Q: What does DD-PBE0 on HSE06 geometries give for an Au-on-Si substitution in zinc blende carborundum (3C polytype, charge 0, spin 3/2, about Td symmetry, nucleus: C with 4 Si at 1.88 to 1.89 Å, 4.78 Å from the atom with the most spin, mean of 12 alike)?
A: The isotropic HFCC for ¹³C is 5.21 MHz, the ¹³C anisotropic hyperfine parameter b (A∥ = a + 2b) is 1.34 MHz and the Voronoi spin population of the atom is 0.035 electrons.

Q: What does PBEsol on HSE06 geometries give for a complex of a substitutional Al dopant and the vacancy in diamond (carbon) (charge 0, spin 1/2, about Cs symmetry, nucleus: C with 3 C at 1.51 to 1.53 Å and 1 Al at 1.98 Å, 4.04 Å from the atom with the most spin)?
A: The isotropic HFCC for ¹³C is 53.7 MHz, the ¹³C anisotropic hyperfine parameter b (A∥ = a + 2b) is 18.5 MHz and the Voronoi spin population of the atom is 0.162 electrons.